Calculated properties

Compound; Symmetry; Case; Functional; ΔE_ads(CO) at the HSE06-D4 level [eV]
MgCdZn2Te4; I-42m; (102) surface; the study of adsorption in HSE06+D4 (starting from r2SCAN+rVV10's structures); -0.52
(001)-oriented ScZr4N5 surface; I4/m; -; the study of adsorption in HSE06+D4 (starting from r2SCAN's structures); -1.00
KCuO; I4/mmm; (110) surface; the study of adsorption in HSE06+D4 (starting from r2SCAN's structures); -1.23
(100)-oriented B19 MoIr surface; Pmma; -; the study of adsorption in HSE06+D4 (starting from r2SCAN's structures); -2.44